Relaxed structures from a DFT study of the reaction O-SiH2(NEt2)* + NH3 → O-SiH(NH2)(NEt2)* + H2 (co-reactant's ligand exchange; following O-H* + SiH2(NEt2)2 → O-SiH2(NEt2)* + HNEt2; the grafted Si is bonded to one O of the surface) on α-cristobalite SiO2(101) with 4.9 single silanols per nm²

They can include metastable forms, forms that only their symmetry keeps from distorting, and reference structures, such as a clean host or a free molecule. Many lattices were held, and may come from another functional. Learned potentials proposed many of the starting structures, and made any amorphous part.

A slab (4 C, 30 H, 2 N, 64 O and 33 Si atoms), relaxed in r2SCAN+rVV10 with the first 40 atoms held:
133
Lattice="12.8567 0 0 -2.0524 12.6918 0 0 0 27.5" pbc="T T F"
H 7.08 2.814 6
H 3.353 5.987 6
H -0.375 9.16 6
H 8.755 12.333 6
H 1.73 0.184 6.474
H 10.859 3.357 6.474
H 7.132 6.53 6.474
H 3.405 9.703 6.474
O 5.86 1.102 7.332
O 2.133 4.275 7.332
O 11.262 7.448 7.332
O 7.535 10.621 7.332
Si 6.589 2.542 7.355
Si 2.862 5.715 7.355
Si -0.866 8.888 7.355
Si 8.264 12.061 7.355
Si 2.254 0.294 7.843
O 9.266 0.518 7.774
Si 11.383 3.467 7.843
O 5.539 3.691 7.774
Si 7.656 6.64 7.843
O 1.812 6.864 7.774
Si 3.929 9.813 7.843
O 10.942 10.037 7.774
O 0 2.816 7.898
O 9.129 5.989 7.898
O 5.402 9.162 7.898
O 1.675 12.335 7.898
Si 5.232 0.017 8.345
O 2.383 1.84 8.29
Si 1.505 3.19 8.345
O 11.512 5.013 8.29
Si 10.634 6.363 8.345
O 7.785 8.186 8.29
Si 6.907 9.536 8.345
O 4.058 11.358 8.29
O 7.806 2.577 8.414
O 4.078 5.75 8.414
O 0.351 8.923 8.414
O 9.48 12.096 8.414
Si 9.107 1.721 8.848
Si 10.773 11.239 8.849
O 10.41 2.677 8.865
Si 5.38 4.892 8.85
O 6.68 5.85 8.867
Si 1.651 8.067 8.856
O 2.954 9.021 8.869
O -0.772 12.185 8.87
O 5.276 0.63 9.832
O 1.55 3.792 9.847
O 10.673 7.01 9.821
O 6.894 10.176 9.829
O 8.921 1.146 10.339
O 5.197 4.305 10.344
O 10.502 10.678 10.34
O 1.46 7.506 10.364
O 0.115 2.088 11.245
O 9.222 5.316 11.199
Si 4.624 0.392 11.282
Si 0.897 3.507 11.293
Si 10.002 6.733 11.256
O 5.472 8.532 11.293
Si 6.255 9.956 11.295
O 1.757 11.677 11.286
O 3.601 1.611 11.572
O -0.124 4.711 11.636
O 8.975 7.924 11.607
O 5.252 11.157 11.671
Si 9.412 1.352 11.867
Si 5.695 4.52 11.87
Si 1.928 7.68 11.906
O -0.342 10.166 11.932
Si 11.039 10.814 11.857
O 10.875 0.7 12.088
O 7.167 3.907 12.112
O 3.406 7.08 12.143
O 9.569 2.919 12.242
O 5.796 6.087 12.238
Si 8.715 4.284 12.35
O 2.016 9.237 12.35
Si 1.155 10.603 12.337
O -1.659 12.363 12.312
O 5.756 0.424 12.422
Si 12.416 1.057 12.373
O 11.167 6.723 12.379
Si 4.954 7.456 12.39
O 7.456 9.951 12.38
O 2.033 3.487 12.454
O 8.351 0.619 12.816
Si 3.415 2.698 12.758
O 4.651 3.736 12.828
Si -0.377 5.856 12.754
O 0.892 6.858 12.841
Si 8.74 9.05 12.751
O 10.039 10.015 12.844
Si 5.045 12.282 12.84
O -0.266 1.757 13.84
O 8.929 4.989 13.806
O 5.141 8.065 13.893
O 1.23 11.195 13.856
H 1.145 12.146 14.001
O 3.22 1.921 14.181
H 9.826 4.93 14.167
O -0.732 5.151 14.18
H 6.056 8.219 14.175
O 8.365 8.323 14.16
H 0.576 1.611 14.286
H -0.395 4.257 14.315
H 8.679 7.419 14.284
O 4.889 11.618 14.264
H 4.021 1.654 14.66
H 4.003 9.46 14.885
H 2.539 10.228 14.954
H 7.043 11.786 15.125
H 8.393 1.516 15.249
H 5.396 0.324 15.303
H 10.145 1.287 15.32
N 3.409 10.054 15.47
Si 4.163 11.837 15.841
C 9.206 1.109 15.856
C 6.947 12.304 16.082
H 3.17 9.565 16.326
H 7.746 11.916 16.728
N 5.661 11.959 16.695
H 9.233 1.664 16.795
H 3.319 11.752 17.109
C 5.731 11.761 18.139
H 6.496 10.999 18.354
H 4.773 11.353 18.47
H 7.365 1.108 18.74
H 9.09 0.706 18.752
C 8.089 0.319 18.959
H 8.039 0.089 20.028

A slab (4 C, 30 H, 2 N, 64 O and 33 Si atoms), relaxed in r2SCAN+rVV10 with the first 40 atoms held:
133
Lattice="12.8567 0 0 -2.0524 12.6918 0 0 0 27.5" pbc="T T F"
H 7.08 2.814 6
H 3.353 5.987 6
H -0.375 9.16 6
H 8.755 12.333 6
H 1.73 0.184 6.474
H 10.859 3.357 6.474
H 7.132 6.53 6.474
H 3.405 9.703 6.474
O 5.86 1.102 7.332
O 2.133 4.275 7.332
O 11.262 7.448 7.332
O 7.535 10.621 7.332
Si 6.589 2.542 7.355
Si 2.862 5.715 7.355
Si -0.866 8.888 7.355
Si 8.264 12.061 7.355
Si 2.254 0.294 7.843
O 9.266 0.518 7.774
Si 11.383 3.467 7.843
O 5.539 3.691 7.774
Si 7.656 6.64 7.843
O 1.812 6.864 7.774
Si 3.929 9.813 7.843
O 10.942 10.037 7.774
O 0 2.816 7.898
O 9.129 5.989 7.898
O 5.402 9.162 7.898
O 1.675 12.335 7.898
Si 5.232 0.017 8.345
O 2.383 1.84 8.29
Si 1.505 3.19 8.345
O 11.512 5.013 8.29
Si 10.634 6.363 8.345
O 7.785 8.186 8.29
Si 6.907 9.536 8.345
O 4.058 11.358 8.29
O 7.806 2.577 8.414
O 4.078 5.75 8.414
O 0.351 8.923 8.414
O 9.48 12.096 8.414
Si 9.108 1.722 8.848
O 10.409 2.678 8.865
Si 5.378 4.891 8.854
O 6.679 5.849 8.866
Si 1.649 8.066 8.854
O 2.955 9.017 8.867
Si 10.777 11.238 8.853
O -0.773 12.19 8.867
O 5.264 0.636 9.834
O 1.539 3.831 9.824
O 10.677 7.012 9.818
O 6.903 10.155 9.84
O 8.933 1.155 10.348
O 5.19 4.306 10.349
O 10.546 10.675 10.35
O 1.434 7.498 10.353
O 0.108 2.139 11.228
O 9.167 5.364 11.193
Si 9.982 6.763 11.245
Si 4.597 0.388 11.28
Si 0.875 3.566 11.264
O 5.447 8.542 11.325
Si 6.26 9.945 11.305
O 1.753 11.668 11.262
O 3.578 1.604 11.593
O -0.163 4.759 11.595
O 8.977 7.98 11.569
O 5.282 11.181 11.654
Si 9.421 1.402 11.872
Si 5.66 4.516 11.886
Si 1.904 7.686 11.891
Si 11.06 10.856 11.876
O -0.328 10.221 12.039
O 10.879 0.769 12.137
O 7.14 3.919 12.138
O 3.373 7.054 12.109
O 9.553 2.973 12.227
Si 8.683 4.327 12.347
O 5.767 6.087 12.251
O 2.032 9.24 12.312
O -1.666 12.416 12.283
O 5.75 0.426 12.415
Si 12.433 1.116 12.378
O 2.032 3.591 12.396
O 11.127 6.743 12.389
Si 4.908 7.446 12.395
O 7.439 9.945 12.415
Si 1.198 10.628 12.388
Si 3.351 2.717 12.748
Si -0.406 5.88 12.74
Si 8.758 9.071 12.748
O 8.351 0.671 12.83
O 4.618 3.723 12.838
O 0.857 6.886 12.836
O 10.027 10.07 12.847
Si 5.061 12.325 12.782
O -0.197 1.826 13.831
O 8.92 5.033 13.802
O 1.36 11.319 13.839
O 5.039 8.039 13.909
H 9.831 4.989 14.131
H 0.699 1.744 14.192
O 3.015 1.978 14.161
O -0.753 5.144 14.154
H 8.715 7.371 14.203
H 5.94 8.133 14.247
O 8.454 8.3 14.151
O 4.927 11.652 14.227
H 3.353 1.08 14.278
H -0.427 4.241 14.264
H 1.987 10.856 14.48
H 3.539 9.32 14.998
H 7.628 12.151 14.975
H -0.793 11.901 15.213
H 6.67 9.895 15.307
H 8.883 10.971 15.393
N 3.176 10.135 15.492
H -1.37 12.172 15.601
Si 4.356 11.4 15.726
C 8 11.498 15.769
C 6.924 10.502 16.183
H 2.695 9.815 16.325
H 3.583 12.528 16.289
H 8.308 12.128 16.608
N 5.707 11.121 16.717
H 7.318 9.8 16.931
C 5.55 11.108 18.165
H 4.555 11.507 18.401
H 5.562 10.071 18.54
H 8.65 0.267 18.57
H 7.598 11.512 18.763
C 6.597 11.922 18.913
H 6.39 11.908 19.987

A slab (4 C, 30 H, 2 N, 64 O and 33 Si atoms), relaxed in r2SCAN+rVV10 with the first 40 atoms held:
133
Lattice="12.8567 0 0 -2.0524 12.6918 0 0 0 27.5" pbc="T T F"
H 7.08 2.814 6
H 3.353 5.987 6
H -0.375 9.16 6
H 8.755 12.333 6
H 1.73 0.184 6.474
H 10.859 3.357 6.474
H 7.132 6.53 6.474
H 3.405 9.703 6.474
O 5.86 1.102 7.332
O 2.133 4.275 7.332
O 11.262 7.448 7.332
O 7.535 10.621 7.332
Si 6.589 2.542 7.355
Si 2.862 5.715 7.355
Si -0.866 8.888 7.355
Si 8.264 12.061 7.355
Si 2.254 0.294 7.843
O 9.266 0.518 7.774
Si 11.383 3.467 7.843
O 5.539 3.691 7.774
Si 7.656 6.64 7.843
O 1.812 6.864 7.774
Si 3.929 9.813 7.843
O 10.942 10.037 7.774
O 0 2.816 7.898
O 9.129 5.989 7.898
O 5.402 9.162 7.898
O 1.675 12.335 7.898
Si 5.232 0.017 8.345
O 2.383 1.84 8.29
Si 1.505 3.19 8.345
O 11.512 5.013 8.29
Si 10.634 6.363 8.345
O 7.785 8.186 8.29
Si 6.907 9.536 8.345
O 4.058 11.358 8.29
O 7.806 2.577 8.414
O 4.078 5.75 8.414
O 0.351 8.923 8.414
O 9.48 12.096 8.414
Si 9.106 1.721 8.849
Si 10.776 11.237 8.85
O 10.409 2.675 8.867
Si 5.374 4.889 8.852
O 6.679 5.844 8.867
Si 1.654 8.07 8.856
O 2.958 9.022 8.864
O -0.775 12.19 8.868
O 5.297 0.661 9.819
O 1.506 3.822 9.834
O 10.677 6.989 9.829
O 6.92 10.168 9.831
O 8.919 1.148 10.349
O 5.146 4.286 10.334
O 10.535 10.651 10.335
O 1.486 7.539 10.373
Si 4.608 0.377 11.244
O 9.19 5.335 11.228
O 1.772 11.655 11.16
O 0.09 2.163 11.293
Si 0.878 3.583 11.301
Si 10.01 6.732 11.271
O 5.542 8.485 11.297
Si 6.298 9.916 11.296
O 3.575 1.576 11.561
O 8.997 7.947 11.598
O -0.123 4.791 11.679
O 5.275 11.115 11.653
Si 9.404 1.359 11.877
Si 5.66 4.462 11.859
Si 1.967 7.75 11.908
Si 11.072 10.833 11.851
O 7.141 3.843 12.025
O -0.306 10.209 11.984
O 10.865 0.721 12.127
O 5.781 6.024 12.24
O 3.432 7.122 12.152
O -1.659 12.399 12.235
O 9.534 2.919 12.281
Si 8.661 4.284 12.347
O 2.074 9.309 12.343
Si 1.203 10.675 12.329
O 5.749 0.382 12.394
Si 12.416 1.08 12.377
O 2.066 3.57 12.399
O 11.158 6.733 12.408
Si 4.994 7.425 12.402
O 7.484 9.955 12.396
Si 3.367 2.67 12.738
O 8.345 0.601 12.837
O 4.646 3.66 12.837
Si -0.337 5.946 12.805
O 0.911 6.967 12.842
Si 8.783 9.061 12.753
O 10.067 10.045 12.848
Si 5.045 12.263 12.766
O 1.282 11.505 13.717
O 8.843 4.978 13.804
O -0.268 1.688 13.884
O 5.221 8.017 13.897
H 3.186 0.914 14.081
O 3.052 1.876 14.128
H 0.642 1.869 14.163
H 6.137 8.163 14.173
O 8.439 8.32 14.164
O 4.864 11.57 14.211
O -0.463 5.339 14.3
H 8.745 7.408 14.257
H 9.418 4.467 14.431
H 11.587 4.846 14.507
H 1.893 11.219 14.475
H 11.148 2.747 14.898
H 0.9 9.074 14.92
H 3.463 9.117 15
N 10.437 3.304 15.378
H 9.649 2.68 15.526
H 1.649 7.629 15.587
Si 4.292 11.679 15.728
C 1.494 8.696 15.755
C 2.84 9.393 15.856
N 2.749 10.878 15.864
H 6.116 0.402 16.106
H 10.804 3.523 16.299
H 5.302 11.039 16.602
H 0.796 11.095 16.594
H 0.902 8.805 16.668
H 1.801 12.524 16.722
H 3.371 9.037 16.751
C 1.803 11.437 16.853
C 2.12 11.09 18.3
H 2.094 10.011 18.471
H 3.112 11.453 18.587
H 1.387 11.55 18.968

A slab (4 C, 30 H, 2 N, 64 O and 33 Si atoms), relaxed in r2SCAN+rVV10 with the first 40 atoms held:
133
Lattice="12.8567 0 0 -2.0524 12.6918 0 0 0 27.5" pbc="T T F"
H 7.08 2.814 6
H 3.353 5.987 6
H -0.375 9.16 6
H 8.755 12.333 6
H 1.73 0.184 6.474
H 10.859 3.357 6.474
H 7.132 6.53 6.474
H 3.405 9.703 6.474
O 5.86 1.102 7.332
O 2.133 4.275 7.332
O 11.262 7.448 7.332
O 7.535 10.621 7.332
Si 6.589 2.542 7.355
Si 2.862 5.715 7.355
Si -0.866 8.888 7.355
Si 8.264 12.061 7.355
Si 2.254 0.294 7.843
O 9.266 0.518 7.774
Si 11.383 3.467 7.843
O 5.539 3.691 7.774
Si 7.656 6.64 7.843
O 1.812 6.864 7.774
Si 3.929 9.813 7.843
O 10.942 10.037 7.774
O 0 2.816 7.898
O 9.129 5.989 7.898
O 5.402 9.162 7.898
O 1.675 12.335 7.898
Si 5.232 0.017 8.345
O 2.383 1.84 8.29
Si 1.505 3.19 8.345
O 11.512 5.013 8.29
Si 10.634 6.363 8.345
O 7.785 8.186 8.29
Si 6.907 9.536 8.345
O 4.058 11.358 8.29
O 7.806 2.577 8.414
O 4.078 5.75 8.414
O 0.351 8.923 8.414
O 9.48 12.096 8.414
Si 5.369 4.889 8.849
Si 10.777 11.237 8.843
Si 9.106 1.722 8.854
O 10.409 2.676 8.866
O 6.68 5.838 8.87
Si 1.655 8.07 8.852
O 2.959 9.022 8.863
O -0.775 12.19 8.868
O 5.317 0.665 9.816
O 1.501 3.824 9.835
O 10.688 6.964 9.842
O 6.93 10.144 9.845
O 5.089 4.299 10.325
O 10.539 10.628 10.319
O 8.932 1.164 10.363
O 1.483 7.53 10.361
O 1.821 11.618 11.125
Si 4.64 0.347 11.239
O 0.111 2.158 11.299
Si 0.898 3.58 11.314
O 9.237 5.293 11.268
Si 10.059 6.693 11.3
O 5.583 8.406 11.289
Si 6.319 9.848 11.306
O 3.592 1.525 11.569
O 9.028 7.9 11.628
O -0.091 4.777 11.733
O 5.287 11.027 11.693
Si 5.653 4.414 11.834
Si -1.736 10.82 11.814
Si 9.422 1.333 11.898
O 7.135 3.775 11.873
Si 1.983 7.727 11.89
O -0.263 10.182 11.928
O 10.895 0.713 12.118
O 3.442 7.062 12.093
O -1.617 12.384 12.182
Si 8.617 4.231 12.322
O 5.801 5.962 12.283
O 2.127 9.286 12.322
Si 1.244 10.644 12.294
O 5.785 0.337 12.383
Si 12.451 1.058 12.369
O 9.505 2.883 12.365
O 2.106 3.543 12.39
O 11.186 6.698 12.449
Si 4.994 7.362 12.388
O 7.497 9.856 12.422
Si 3.385 2.624 12.742
O 8.383 0.517 12.831
O 4.681 3.594 12.837
O 0.923 6.988 12.836
Si 8.852 9.045 12.754
O 10.124 10.037 12.828
Si 5.067 12.204 12.779
Si -0.296 5.922 12.884
O 1.293 11.485 13.677
O 8.629 4.859 13.827
O -0.216 1.604 13.891
H 8.365 5.78 13.934
O 5.154 7.976 13.885
H 3.183 0.867 14.069
O 3.062 1.831 14.129
H 0.688 1.815 14.166
H 6.037 8.221 14.184
O 8.601 8.335 14.21
O 4.865 11.542 14.237
O -0.351 5.389 14.379
H 1.888 11.209 14.457
H 11.858 4.694 14.753
H 9.369 8.243 14.781
H 0.911 9.051 14.928
H 11.202 2.688 14.985
H 3.467 9.15 15.031
H 9.935 3.746 15.102
N 10.89 3.565 15.395
H 1.683 7.632 15.621
Si 4.222 11.766 15.715
C 1.504 8.698 15.776
C 2.833 9.429 15.877
N 2.706 10.911 15.851
H 5.966 0.502 15.957
H 10.905 3.466 16.403
H 0.739 11.084 16.553
H 1.691 12.554 16.637
H 0.903 8.805 16.682
H 5.218 11.25 16.684
H 3.362 9.106 16.785
C 1.731 11.473 16.809
C 2.042 11.193 18.273
H 2.058 10.121 18.484
H 3.014 11.605 18.558
H 1.283 11.648 18.913

A slab (4 C, 30 H, 2 N, 64 O and 33 Si atoms), relaxed in r2SCAN+rVV10 with the first 40 atoms held:
133
Lattice="12.8567 0 0 -2.0524 12.6918 0 0 0 27.5" pbc="T T F"
H 7.08 2.814 6
H 3.353 5.987 6
H -0.375 9.16 6
H 8.755 12.333 6
H 1.73 0.184 6.474
H 10.859 3.357 6.474
H 7.132 6.53 6.474
H 3.405 9.703 6.474
O 5.86 1.102 7.332
O 2.133 4.275 7.332
O 11.262 7.448 7.332
O 7.535 10.621 7.332
Si 6.589 2.542 7.355
Si 2.862 5.715 7.355
Si -0.866 8.888 7.355
Si 8.264 12.061 7.355
Si 2.254 0.294 7.843
O 9.266 0.518 7.774
Si 11.383 3.467 7.843
O 5.539 3.691 7.774
Si 7.656 6.64 7.843
O 1.812 6.864 7.774
Si 3.929 9.813 7.843
O 10.942 10.037 7.774
O 0 2.816 7.898
O 9.129 5.989 7.898
O 5.402 9.162 7.898
O 1.675 12.335 7.898
Si 5.232 0.017 8.345
O 2.383 1.84 8.29
Si 1.505 3.19 8.345
O 11.512 5.013 8.29
Si 10.634 6.363 8.345
O 7.785 8.186 8.29
Si 6.907 9.536 8.345
O 4.058 11.358 8.29
O 7.806 2.577 8.414
O 4.078 5.75 8.414
O 0.351 8.923 8.414
O 9.48 12.096 8.414
Si 5.38 4.892 8.846
Si 9.107 1.72 8.852
O 10.408 2.678 8.865
O 6.679 5.852 8.865
Si 1.651 8.066 8.854
O 2.955 9.02 8.866
Si 10.776 11.238 8.851
O -0.775 12.19 8.867
O 5.234 0.654 9.831
O 1.533 3.829 9.825
O 10.665 7.007 9.823
O 6.92 10.178 9.826
O 5.213 4.289 10.334
O 10.537 10.658 10.338
O 8.933 1.149 10.356
O 1.462 7.49 10.352
O 0.085 2.15 11.237
O 9.187 5.358 11.231
Si 4.579 0.427 11.292
Si 0.864 3.571 11.266
Si 9.99 6.766 11.261
O 5.455 8.562 11.281
Si 6.266 9.963 11.282
O 1.75 11.698 11.272
O 3.581 1.65 11.643
O -0.164 4.777 11.592
O 8.976 7.974 11.596
O 5.274 11.189 11.621
Si 9.422 1.377 11.884
Si 5.685 4.542 11.859
Si 1.939 7.696 11.887
Si 11.07 10.844 11.856
O -0.319 10.202 11.997
O 10.883 0.75 12.148
O 3.41 7.073 12.128
O 9.549 2.948 12.244
O 7.147 3.916 12.162
O 5.819 6.117 12.175
O -1.653 12.407 12.244
O 2.058 9.257 12.283
O 5.769 0.46 12.395
Si 12.441 1.1 12.375
O 2.007 3.596 12.406
Si 8.696 4.311 12.371
O 11.146 6.764 12.396
Si 4.954 7.467 12.369
O 7.443 9.971 12.392
Si 1.198 10.631 12.371
Si -0.383 5.902 12.737
Si 8.753 9.094 12.748
O 8.353 0.639 12.849
Si 3.356 2.782 12.791
O 4.625 3.801 12.823
O 0.887 6.899 12.831
O 10.038 10.071 12.842
Si 5.046 12.31 12.763
O -0.169 1.77 13.842
O 8.927 4.987 13.841
O 1.29 11.292 13.83
O 5.151 8.047 13.875
H 0.724 1.675 14.204
H 9.843 4.964 14.158
O -0.724 5.178 14.161
H 6.061 8.205 14.164
O 8.4 8.364 14.163
O 4.835 11.613 14.192
O 3.112 2.16 14.256
H 6.136 2.189 14.342
H -0.339 4.306 14.307
H 8.735 7.468 14.289
H 1.97 10.989 14.49
H 3.961 1.991 14.754
H 0.819 8.995 14.966
N 5.676 2.1 15.245
H 3.309 8.617 15.301
H 5.817 2.986 15.721
Si 4.537 11.089 15.699
H 6.19 1.397 15.768
H 1.202 7.565 15.926
C 1.247 8.656 15.911
N 2.902 10.561 15.936
H 5.467 9.984 15.997
C 2.694 9.095 16.068
H 1.002 11.255 16.51
H 4.767 12.243 16.607
H 2.277 12.442 16.589
H 0.612 9.024 16.721
C 2.047 11.394 16.808
H 3.076 8.743 17.037
C 2.211 11.122 18.295
H 1.922 10.1 18.553
H 3.248 11.271 18.613
H 1.577 11.8 18.874

A slab (4 C, 30 H, 2 N, 64 O and 33 Si atoms), relaxed in r2SCAN+rVV10 with the first 40 atoms held:
133
Lattice="12.8567 0 0 -2.0524 12.6918 0 0 0 27.5" pbc="T T F"
H 7.08 2.814 6
H 3.353 5.987 6
H -0.375 9.16 6
H 8.755 12.333 6
H 1.73 0.184 6.474
H 10.859 3.357 6.474
H 7.132 6.53 6.474
H 3.405 9.703 6.474
O 5.86 1.102 7.332
O 2.133 4.275 7.332
O 11.262 7.448 7.332
O 7.535 10.621 7.332
Si 6.589 2.542 7.355
Si 2.862 5.715 7.355
Si -0.866 8.888 7.355
Si 8.264 12.061 7.355
Si 2.254 0.294 7.843
O 9.266 0.518 7.774
Si 11.383 3.467 7.843
O 5.539 3.691 7.774
Si 7.656 6.64 7.843
O 1.812 6.864 7.774
Si 3.929 9.813 7.843
O 10.942 10.037 7.774
O 0 2.816 7.898
O 9.129 5.989 7.898
O 5.402 9.162 7.898
O 1.675 12.335 7.898
Si 5.232 0.017 8.345
O 2.383 1.84 8.29
Si 1.505 3.19 8.345
O 11.512 5.013 8.29
Si 10.634 6.363 8.345
O 7.785 8.186 8.29
Si 6.907 9.536 8.345
O 4.058 11.358 8.29
O 7.806 2.577 8.414
O 4.078 5.75 8.414
O 0.351 8.923 8.414
O 9.48 12.096 8.414
Si 5.371 4.888 8.843
Si 9.106 1.722 8.855
O 10.411 2.673 8.865
O 6.678 5.842 8.871
Si 1.655 8.07 8.857
O 2.959 9.022 8.865
Si 10.776 11.237 8.852
O -0.773 12.188 8.868
O 5.3 0.658 9.821
O 1.522 3.818 9.834
O 10.689 6.985 9.831
O 6.917 10.161 9.836
O 5.106 4.264 10.31
O 10.533 10.658 10.339
O 8.912 1.179 10.364
O 1.501 7.537 10.377
Si 4.617 0.368 11.246
O 9.241 5.298 11.229
O 1.784 11.645 11.165
O 0.113 2.143 11.283
Si 0.891 3.565 11.297
Si 10.03 6.709 11.275
O 5.535 8.486 11.315
Si 6.305 9.913 11.304
O 3.581 1.565 11.565
O 9.008 7.92 11.597
O -0.11 4.776 11.665
O 5.284 11.107 11.676
Si 5.654 4.436 11.816
Si 9.404 1.387 11.896
O 7.129 3.806 11.948
Si 1.967 7.746 11.917
Si 11.068 10.836 11.857
O -0.306 10.216 11.977
O 10.865 0.74 12.107
O 5.775 5.998 12.197
O 3.433 7.116 12.183
O 9.517 2.939 12.333
Si 8.625 4.294 12.349
Si 1.202 10.672 12.333
O -1.676 12.395 12.263
O 5.757 0.381 12.396
Si 12.411 1.09 12.39
O 2.077 3.557 12.401
O 11.173 6.711 12.418
Si 5.002 7.402 12.395
O 2.071 9.303 12.353
O 7.49 9.926 12.403
Si 3.375 2.657 12.74
O 8.351 0.602 12.841
O 4.658 3.655 12.838
Si -0.321 5.918 12.803
O 0.91 6.96 12.846
Si 8.796 9.035 12.751
O 10.073 10.024 12.846
Si 5.056 12.268 12.777
O 1.277 11.501 13.722
O 8.662 5.061 13.77
O 12.565 1.728 13.877
O 5.288 7.918 13.918
H 3.202 0.915 14.098
O 3.111 1.882 14.148
H 6.194 8.211 14.103
H 0.607 1.885 14.195
H 8.766 7.371 14.227
O 8.45 8.284 14.158
O 4.86 11.589 14.23
H 7.826 4.999 14.343
O -0.412 5.284 14.289
H 11.824 4.561 14.421
H 1.885 11.22 14.485
H 5.745 4.286 14.865
H 1.076 8.979 14.945
H 5.899 5.902 15.007
H 3.617 9.221 15.082
N 6.373 5.018 15.185
H 1.912 7.611 15.672
Si 4.223 11.857 15.705
C 1.672 8.668 15.806
H 5.901 0.588 15.882
C 2.958 9.47 15.919
N 2.751 10.94 15.884
H 6.467 4.918 16.19
H 0.79 11.028 16.62
H 1.049 8.755 16.7
H 5.247 11.44 16.691
H 1.678 12.537 16.686
H 3.493 9.181 16.836
C 1.768 11.459 16.859
C 2.113 11.196 18.318
H 2.164 10.126 18.536
H 3.077 11.639 18.585
H 1.351 11.632 18.969

A slab (4 C, 27 H, 1 N, 64 O and 33 Si atoms), relaxed in r2SCAN+rVV10 with the first 40 atoms held:
129
Lattice="12.8567 0 0 -2.0524 12.6918 0 0 0 27.5" pbc="T T F"
H 7.08 2.814 6
H 3.353 5.987 6
H -0.375 9.16 6
H 8.755 12.333 6
H 1.73 0.184 6.474
H 10.859 3.357 6.474
H 7.132 6.53 6.474
H 3.405 9.703 6.474
O 5.86 1.102 7.332
O 2.133 4.275 7.332
O 11.262 7.448 7.332
O 7.535 10.621 7.332
Si 6.589 2.542 7.355
Si 2.862 5.715 7.355
Si -0.866 8.888 7.355
Si 8.264 12.061 7.355
Si 2.254 0.294 7.843
O 9.266 0.518 7.774
Si 11.383 3.467 7.843
O 5.539 3.691 7.774
Si 7.656 6.64 7.843
O 1.812 6.864 7.774
Si 3.929 9.813 7.843
O 10.942 10.037 7.774
O 0 2.816 7.898
O 9.129 5.989 7.898
O 5.402 9.162 7.898
O 1.675 12.335 7.898
Si 5.232 0.017 8.345
O 2.383 1.84 8.29
Si 1.505 3.19 8.345
O 11.512 5.013 8.29
Si 10.634 6.363 8.345
O 7.785 8.186 8.29
Si 6.907 9.536 8.345
O 4.058 11.358 8.29
O 7.806 2.577 8.414
O 4.078 5.75 8.414
O 0.351 8.923 8.414
O 9.48 12.096 8.414
Si 9.108 1.722 8.847
Si 10.776 11.239 8.85
O 10.41 2.677 8.866
Si 5.38 4.892 8.851
O 6.68 5.85 8.866
Si 1.65 8.066 8.858
O 2.955 9.02 8.867
O -0.772 12.188 8.869
O 5.263 0.638 9.831
O 1.546 3.808 9.838
O 10.671 7.014 9.818
O 6.902 10.169 9.833
O 8.928 1.147 10.343
O 5.204 4.295 10.343
O 10.522 10.679 10.343
O 1.451 7.504 10.361
O 0.125 2.101 11.244
O 9.226 5.324 11.205
Si 4.615 0.385 11.282
Si 0.891 3.529 11.282
Si 10.006 6.744 11.257
O 5.494 8.515 11.307
Si 6.275 9.932 11.302
O 1.781 11.659 11.284
O 3.587 1.592 11.605
O -0.139 4.723 11.629
O 8.981 7.936 11.612
O 5.268 11.138 11.675
Si 9.434 1.361 11.865
Si 5.704 4.514 11.869
Si 1.941 7.674 11.9
Si 11.067 10.823 11.858
O -0.318 10.178 11.953
O 10.893 0.71 12.098
O 7.177 3.898 12.117
O 3.415 7.05 12.092
O 9.579 2.925 12.246
O 5.807 6.076 12.237
O 2.042 9.228 12.335
O -1.635 12.377 12.304
O 5.778 0.437 12.401
Si 12.437 1.068 12.374
O 2.037 3.525 12.431
Si 8.721 4.291 12.354
O 11.172 6.741 12.378
Si 4.95 7.441 12.401
O 7.471 9.954 12.391
Si 1.19 10.595 12.365
O 8.375 0.617 12.821
Si 3.401 2.718 12.755
O 4.664 3.72 12.826
Si -0.375 5.871 12.752
O 0.904 6.854 12.838
Si 8.765 9.061 12.762
O 10.055 10.038 12.844
Si 5.062 12.294 12.788
O -0.243 1.759 13.845
O 8.939 4.992 13.812
O 5.078 8.028 13.901
O 1.295 11.219 13.861
H 0.914 12.091 14.006
H 9.848 4.97 14.148
H 0.632 1.685 14.245
O 3.148 1.99 14.197
O -0.751 5.166 14.175
H 5.956 8.262 14.225
O 8.427 8.347 14.182
H -0.376 4.293 14.342
H 8.696 7.426 14.289
O 4.883 11.658 14.251
H 3.932 1.706 14.686
H 7.805 2.077 15.12
H 9.216 0.004 15.292
H 5.459 0.584 15.437
H 9.495 2.44 15.461
Si 4.314 12.111 15.722
C 8.593 1.975 15.873
C 8.855 0.509 16.196
H 3.522 11.049 16.371
N 5.639 12.479 16.72
H 8.284 2.535 16.759
H 9.659 0.427 16.936
C 5.658 12.169 18.143
H 4.835 11.478 18.352
H 6.586 11.627 18.378
H 6.67 1.243 18.854
H 8.432 1.381 18.905
C 7.594 0.695 19.053
H 7.598 0.39 20.103
